rev-vdW-DF2 gives SiH4 adsorbed on Si-terminated MnP-type RhSi(011) (axes b < a < c) a nearest surface Rh distance from adsorbate Si of 2.52 Å, a nearest surface Rh distance from adsorbate H of 1.68 Å and a maximum Si-H bond length within the adsorbate of 1.74 Å.

DFT-HSE06 predicts that the hydrogen-nitrogen pair (H_{i}–N_{O}) in low quartz (silica) (q = +1, S = 1/2, approximately C1 symmetry) has a net unpaired spin on all hydrogen atoms combined of 0.05 electrons, a net unpaired spin on all nitrogen atoms combined of 0.82 electrons, a net unpaired spin on all oxygen atoms combined of 0.14 electrons and a net unpaired spin on all silicon atoms combined of -0.01 electrons.

DFT-r2SCAN gives interstitial titanium (Ti_{i}) in 3C-silicon carbide (F-43m) (remark: this charge state isn't settled) a titanium Bader net charge at a total defect charge of +2 of 1.38 e, a titanium Bader net charge at a total defect charge of +1 of 1.32 e and a titanium Bader net charge at a total defect charge of 0 of 1.24 e.

RPBE gives an O vacancy near the interface of Al2O3 on Ga-terminated GaAs(001) (0.1 Å into the amorphous Al2O3 from interface 1, the upper cation-terminated (001) face of GaAs against Al2O3, total charge 0, reaction: the O vacancy + H2 → 2 H on its cations) (remark: one path at one site in one model; not checked against measurements) an EIS relative to neutral site + H2(g) of 0.97 eV, an energy at the top of the minimum-energy path relative to the unreacted neutral site and isolated H2 of 1.40 eV and an energy of the final state with respect to the neutral site plus free H2 of 0.17 eV.